First-principles data

| Formula | Case | Method | Remark | Dissociation energy at 0 K [eV] |
|---|---|---|---|---|
| gas-phase dissociation AsMe2(NCO)⁺ → AsMe(NCO)⁺ + CH3 | - | ωB97M-V//ωB97X-D3(BJ) | not checked against measurements | 2.01 |
| gas-phase dissociation YCl3(NCMe)⁺ → YCl3⁺ + MeCN | NCMe: acetonitrile | ωB97M-V//ωB97X-D3(BJ) | not checked against measurements | 2.33 |
| gas-phase dissociation BCl2(acac)⁺ → BCl2 + acac⁺ (rearranged) | acac: acetylacetonato | ωB97M-V//ωB97X-D3(BJ) | not checked against measurements | 4.85 |
| gas-phase dissociation WO2(OEt)2⁺ → WO(OEt)2⁺ + O | - | ωB97M-V//ωB97X-D3(BJ) | not checked against measurements | 4.09 |
| gas-phase dissociation SiF2(SMe)⁺ → SiF2⁺ + SMe | - | ωB97M-V//ωB97X-D3(BJ) | not checked against measurements | 4.81 |
| gas-phase fragmentation of the rearranged CrOF4⁺ cation to F⁺ and neutral CrOF3 | - | ωB97M-V//ωB97X-D3(BJ) | not checked against measurements; the double hybrid and the other functionals disagree; spin-contaminated | 6.52 |
| gas-phase dissociation Ir(EtCp)(C2H4)2⁺ → Ir(C2H4)2 + EtCp⁺ | - | ωB97M-V//ωB97X-D3(BJ) | not checked against measurements; a ground state's spin is unsure | 4.88 |
| gas-phase dissociation nBuNH2⁺ → NH2CH2CH2 + C2H5⁺ | parent molecule: butylamine | ωB97M-V//ωB97X-D3(BJ) | not checked against measurements | 3.17 |
| dissociation of gaseous SbO(OH)2⁻ into SbO(OH) and OH⁻ | - | ωB97M-V//ωB97X-D3(BJ) | not checked against measurements | 3.56 |
| gas-phase dissociation AlMe(NEtMe)⁺ → Al(NEtMe) + CH3⁺ | - | ωB97M-V//ωB97X-D3(BJ) | not checked against measurements | 5.55 |
| gas-phase dissociation Nb(NtBu)(NEt2)2⁺ (rearranged) → Nb(NEt2)2⁺ (rearranged) + NtBu | - | ωB97M-V//ωB97X-D3(BJ) | not checked against measurements | 5.24 |
| the gas-phase dissociation MoO(NMe2)2⁺ → MoO(NMe2)⁺ + NMe2 | - | ωB97M-V//ωB97X-D3(BJ) | not checked against measurements | 4.05 |
| gas-phase dissociation ZrCpF3⁺ → ZrF3 + Cp⁺ | - | ωB97M-V//ωB97X-D3(BJ) | not checked against measurements | 3.27 |
| CH2FCH2⁻(g, loosely bound complex) → CH2F⁻(g) + CH2(g) | parent molecule: 2-fluoroethyl radical | ωB97M-V//ωB97X-D3(BJ) | not checked against measurements | 5.88 |
| ReO2(NH2)⁺ → NH2⁺ + ReO2 (gas phase) | - | ωB97M-V//ωB97X-D3(BJ) | not checked against measurements | 6.75 |
| dissociation of gaseous Lu(OH)3⁻ into Lu(OH)2 and OH⁻ | - | ωB97M-V//ωB97X-D3(BJ) | not checked against measurements | 3.84 |
| the gas-phase dissociation CuF(OH)⁻ → Cu(OH)⁻ + F | - | ωB97M-V//ωB97X-D3(BJ) | not checked against measurements; the double hybrid and the other functionals disagree | 5.93 |
| the gas-phase dissociation NbMe4⁻ → NbMe3⁻ + CH3 | - | ωB97M-V//ωB97X-D3(BJ) | not checked against measurements | 2.95 |
| WOCl3(OH2) + Cl⁺ dissociation channel of isolated WOCl4(OH2)⁺ | - | ωB97M-V//ωB97X-D3(BJ) | not checked against measurements | 5.47 |
| gas-phase dissociation (CF3)2C=CH2⁻ → CF3CCH2⁻ + CF3 | parent molecule: hexafluoroisobutene | ωB97M-V//ωB97X-D3(BJ) | not checked against measurements | 3.07 |
| the gas-phase dissociation HfCl3(NHMe)⁻ → HfCl2(NHMe)⁻ + Cl | - | ωB97M-V//ωB97X-D3(BJ) | not checked against measurements | 5.08 |
| gas-phase dissociation MoOCl(OEt)⁺ → MoCl(OEt)⁺ + O | - | ωB97M-V//ωB97X-D3(BJ) | not checked against measurements | 5.77 |
| the gas-phase dissociation InCl3(PMe3)⁺ (in loosely held pieces) → InCl3⁺ + PMe3 | - | ωB97M-V//ωB97X-D3(BJ) | not checked against measurements | 3.64 |
| gas-phase dissociation InCl2(dmae)⁻ → InCl(dmae)⁻ + Cl | dmae: 2-dimethylaminoethoxo | ωB97M-V//ωB97X-D3(BJ) | not checked against measurements | 2.90 |